Computed values

At the r²SCAN+rVV10 level, Ba3Pt in Cmcm, no. 63 shows a unscreened plasma energy of free electrons of 1.79 eV, a lowest plasmon of 7.33 eV, a plasmonic quality −ε1/ε2 at 633 nm of 0.49, a sunlight absorbed by an opaque piece of 47 %, a daylight through a 10 nm film of 49 % and a width of hyperbolic range of 0.00 eV.
According to r²SCAN+U, Cu3Fe4CmO12 in Im-3, no. 204 has an energy of formation of -1.54 eV per atom.
According to DFT-r2SCAN, TiCoIrPt in Pmmm, no. 47 has an interband ε2 (0.5 eV) of 40, an interband ε2 (0.75 eV) of 33, an interband ε2 (1 eV) of 39, an interband ε2 (1.25 eV) of 32, an interband ε2 (1.5 eV) of 28 and an interband ε2 (2 eV) of 37.
At the r²SCAN+U level, BiNiIrO6 in P42nm, no. 102 shows a mean Bader basin volume (Bi) of 13.4 Å³, a mean Bader basin volume (Ni) of 8.7 Å³, a mean Bader basin volume (Ir) of 11.2 Å³ and a mean Bader basin volume (O) of 11.9 Å³.
According to DFT-r2SCAN, La2IrZn16 in R3m, no. 160 has a states at the Fermi level per eV per atom of its element (La 5d) of 1.08, a states at the Fermi level per eV per atom of its element (La 4f) of 0.13, a states at the Fermi level per eV per atom of its element (Ir 5d) of 0.56 and a states at the Fermi level per eV per atom of its element (Zn 3d) of 0.010.
According to DFT-r2SCAN, La4IrAu2 in C2/m, no. 12 has a plasma frequency of 2.68 eV, a rms Fermi velocity of 3.11 ×10⁵ m/s, a resistivity times mean free path of 22.8 ×10⁻¹⁶ Ω m², a lowest plasma frequency of 2.54 eV, a highest plasma frequency of 2.77 eV and a resistivity times mean free path along best axis of 20.6 ×10⁻¹⁶ Ω m².
At the DFT-r2SCAN level, Sc6RuAs2 in P-62m, no. 189 shows an interband ε2 (0.5 eV) of 58, an interband ε2 (0.75 eV) of 43, an interband ε2 (1 eV) of 28, an interband ε2 (1.25 eV) of 26, an interband ε2 (1.5 eV) of 23 and an interband ε2 (2 eV) of 10.
According to DFT-r2SCAN, AgV3O8 in C2/m, no. 12 (remark: elastically unstable) has a density of 3.86 g/cm³.